{"compound": "AlCr4B6", "space_group": "Cmmm", "method": "r2SCAN", "shear modulus [GPa]": 193, "Young's modulus [GPa]": 453}
{"compound": "ZnCd3Se4", "space_group": "P-43m", "method": "r2SCAN+rVV10", "density [g/cm³]": 5.57, "energy above competing phases [meV/atom]": 9, "cohesive energy [eV/atom]": 2.80}
{"compound": "Pb3CuZr5", "space_group": "P63/mcm", "method": "r2SCAN", "bulk modulus [GPa]": 110}
{"compound": "AlNi3Ca3", "space_group": "Cmcm", "method": "phonons alone in r2SCAN, at 300 K", "mean free path of electrons at 300 K in r2SCAN, with any correction for spin-orbit coupling [nm]": 9.4, "phonon-limited resistivity at 300 K in r2SCAN, with any correction for spin-orbit coupling [μΩ cm]": 21.21}